First-principles data

r2SCAN+D3(BJ) gives a nanosheet of YLiI4 (P2/m) (1 layer) an E_vac − E_CBM of 3.96 eV.

DFT (r2SCAN) predicts that the As(Ge) defect in stannite copper cadmium germanium selenide (I-42m) (1 in 5) has a net magnetic moment of the simulation cell (spin only) of 0.926 μ_B and a largest local magnetic moment (spin contribution) of 0.097 μ_B.

hybrid DFT (HSE06) gives a (010)-oriented MoTaN surface (Cm) (4.4 Å film) (remark: doubtful: it includes the strain energy of another functional's geometry) a surface formation energy of 2.68 J m-2.

r2SCAN+SOC predicts that a (100)-oriented AgHfGe2 surface (P4/nmm) (5.8 Å film) has a DOS near EF (about ±0.2 eV) of 0.547 states/eV per atom.